DFT results

clean Si0.75Ge0.25(001)-2×1, band of the Si-H stretch of SiH bonded to two Cl and Si (one mode per cell) at the reacting site after the step SiH2Cl2(g) → SiHCl2* + H* (at the two atoms of one dimer (bare Si and bare Si)), computational cell 2.4 nm² in area | rev-vdW-DF2 (remark: not checked against measurements; the product may have lower forms) | out-of-plane IR intensity per cell 0.4 km/mol
reaction Ru(Me-amd)2* → Ru(CH3NC(CH2)NCH3)(Me-amd)* + H* on Ru(10-11), Me-amd: N,N'-dimethylacetamidinate | rev-vdW-DF2 (remark: this method puts whole depositions too far uphill) | energy change of the surface reaction, each species adsorbed on its own -0.45 eV